Calculations on pseudomorphic Cu on bare cubic TaN(100) (1 monolayer) with r2SCAN+rVV10 (remark: depends on the slab's thickness, as the crystal is unstable; includes a change of the substrate itself; a soft, vacancy-free slab, unlike the real crystal) yield a Bader charge per atom in the first layer of -0.10 e.